Computed values

Calculations on a 2D slab of NbSSe with DFT-r2SCAN (remark: doubtful) yield a work function Φ of 5.74 eV.
Calculations on a sheet of MoZrTiS6 with DFT-HSE06 (remark: doubtful: this k-mesh is coarse for a metal) yield a work function Φ of 6.36 eV.